Computed values

| Crystal | Case | Functional | H–W separation averaged over 2 neighbours of the defect's hydrogen atom (72-site supercell, single-k-point sampling) [Å] | net spin magnetic moment [Bohr magnetons] |
|---|---|---|---|---|
| 2H-tungsten(IV) selenide | W-site Mo next to H in an interstitial position, 2H, lattice fixed at experiment, q = 0, C2v | r2SCAN | 1.853 | 1 |